Simulation summary

| formula | method | remark | log10(kf/s⁻¹) at 200 °C | log10(kf/s⁻¹) at 300 °C | log10(kf/s⁻¹) at 400 °C |
|---|---|---|---|---|---|
| reaction Al(C2H5)(Cp)* → Al(C2H5)* + (Cp)* on Al/Ru-terminated RuAl(110) | harmonic transition-state theory on rev-vdW-DF2 | this method missed its lab check on barriers; an adsorbate's ring lies on the surface, and has nearly left its metal | 11.8 | 12.0 | 12.2 |